Calculated properties

According to r2SCAN, Al2SiS in I-42d has an electron mass (in the ab plane) of 0.45 m_e and an electron mass (along c) of 0.34 m_e.

At the r2SCAN level, Sc2SeS2 in Immm shows an electron mass (along a) of 0.27 m_e, an electron mass (along c) of 0.76 m_e and an electron mass (along b) of 1.6 m_e.

At the r2SCAN level, Li2CO3 in P63/mcm shows an electron mass (in the ab plane) of 1.8 m_e and an electron mass (along c) of 0.99 m_e.

At the r2SCAN level, Sr2Pb in Pnma shows an electron mass (along a) of 0.082 m_e, an electron mass (along b) of 0.10 m_e and an electron mass (along c) of 0.14 m_e.

At the r2SCAN level, TlMgF5 in C2/c shows an electron mass (at 5° from c) of 0.59 m_e, an electron mass (at 5° from the normal to the bc plane) of 0.66 m_e and an electron mass (along b) of 0.69 m_e.

According to r2SCAN+U+rVV10, Cs2MoBrCl6 in P-1 has an electron mass (at 4° from [011]) of 1.5 m_e, an electron mass (at 22° from the normal to the bc plane) of 8.3 m_e and an electron mass (at 3° from [1−11]) of 13 m_e.

At the r2SCAN level, Na3Sr3TcO8 in R-3m shows an electron mass (in the ab plane) of 2.5 m_e and an electron mass (along c) of 13 m_e.

According to r2SCAN, KTlCr2O8 in P-3 has an electron mass (in the ab plane) of 1.9 m_e and an electron mass (along c) of 5.3 m_e.

At the r2SCAN level, Ca2CdO3 in Immm shows an electron mass (along a) of 0.36 m_e, an electron mass (along c) of 0.36 m_e and an electron mass (along b) of 0.40 m_e.

At the r2SCAN+U level, Mn6O11F in Cm shows an electron mass (along b) of 0.38 m_e, an electron mass (at 16° from c) of 0.93 m_e and an electron mass (at 16° from the normal to the bc plane) of 3.4 m_e.

According to r2SCAN, BaVN2 in Cmce has an electron mass (along a) of 1.4 m_e, an electron mass (along c) of 3.6 m_e and an electron mass (along b) of 6.9 m_e.

According to r2SCAN+rVV10, Na3Ba3SbAs2 in P-62m has an electron mass (in the ab plane) of 0.87 m_e and an electron mass (along c) of 0.19 m_e.

According to r2SCAN, Bi6ZrO8(PO4)2 in C2 has an electron mass (at 4° from the normal to the ab plane) of 0.40 m_e, an electron mass (along b) of 0.42 m_e and an electron mass (at 4° from a) of 2.6 m_e.

According to r2SCAN, KBe2F5 in C2 has an electron mass (at 4° from c) of 0.61 m_e and an electron mass (across that direction) of 0.63 m_e.

At the r2SCAN level, SrCrO4 in I41/a shows an electron mass (in the ab plane) of 2.3 m_e and an electron mass (along c) of 5.1 m_e.

According to r2SCAN+U+rVV10, Cs2CrCl4F2 in C2/m has an electron mass (at 7° from c) of 5.1 m_e, an electron mass (at 7° from the normal to the bc plane) of 13 m_e and an electron mass (along b) of 32 m_e.

At the r2SCAN+rVV10 level, C12H12CdCl2N4 in P-1 shows an electron mass (at 11° from the normal to the ab plane) of 1.6 m_e, an electron mass (at 2° from a) of 3.7 m_e and an electron mass (normal to the ac plane) of 23 m_e.

According to r2SCAN+rVV10, AuOsBr6 in C2/m has an electron mass (at 2° from [101]) of 0.79 m_e, an electron mass (along b) of 6.7 m_e and an electron mass (along [10−1]) of 31 m_e.

At the r2SCAN level, MnCm6Si2S14 in P3 shows an electron mass (in the ab plane) of 2.3 m_e and an electron mass (along c) of 1.1 m_e.

At the r2SCAN+U level, MnVP2O7 in C2 shows an electron mass (at 5° from [101]) of 0.48 m_e, an electron mass (along b) of 0.50 m_e and an electron mass (at 21° from c) of 0.53 m_e.

At the r2SCAN level, Rb3CaV2O8 in C2/m shows an electron mass (at 20° from [101]) of 12 m_e and an electron mass (along b) of 40 m_e.

At the r2SCAN level, AgTe2F9 in P-1 shows an electron mass (at 25° from [101]) of 3.8 m_e, an electron mass (at 11° from the normal to the ac plane) of 9.2 m_e and an electron mass (at 15° from [10−1]) of 33 m_e.

According to r2SCAN, BaScSe2F in P4/mmm has an electron mass (in the ab plane) of 0.27 m_e and an electron mass (along c) of 3.0 m_e.

At the r2SCAN level, TlIr(SO4)2 in P-3 shows an electron mass (in the ab plane) of 6.9 m_e and an electron mass (along c) of 11 m_e.

According to r2SCAN+rVV10, HfTeSe4 in C2/m has an electron mass (along b) of 0.14 m_e, an electron mass (at 12° from the normal to the ab plane) of 0.16 m_e and an electron mass (at 12° from a) of 0.77 m_e.

According to r2SCAN+rVV10, C7H6ClNO5 in P-1 has an electron mass (at 12° from [10−1]) of 4.6 m_e, an electron mass (at 17° from [111]) of 8.1 m_e and an electron mass (at 18° from b) of 11 m_e.

According to r2SCAN+U, Rb2V4O9 in P42/m has an electron mass (in the ab plane) of 36 m_e.

According to r2SCAN+rVV10, Cs2MgTiS4 in Fddd has an electron mass (along a) of 1.1 m_e, an electron mass (along b) of 3.6 m_e and an electron mass (along c) of 12 m_e.

At the r2SCAN+rVV10 level, Pd(SO4)2 in C2/m shows an electron mass (at 5° from c) of 2.5 m_e, an electron mass (at 5° from the normal to the bc plane) of 3.8 m_e and an electron mass (along b) of 10 m_e.

At the r2SCAN+U level, Li2MnIrO6 in C2 shows an electron mass (along a) of 6.7 m_e and an electron mass (along b) of 13 m_e.

According to r2SCAN, NdPaO4 in R-3m has an electron mass (in the ab plane) of 2.9 m_e and an electron mass (along c) of 4.4 m_e.

At the r2SCAN level, TlAg2PdF8 in Cmmm shows an electron mass (along a) of 0.46 m_e, an electron mass (along c) of 6.5 m_e and an electron mass (along b) of 11 m_e.